When the La7 Pd3(0001) surface in P63mc, No. 186 is calculated with r2SCAN, the specific surface energy is 0.9 J/m2. When the (001) surface of Tb3Ir3Ga8 in Immm is calculated with r2SCAN, the specific surface energy is 1.2 J/m2.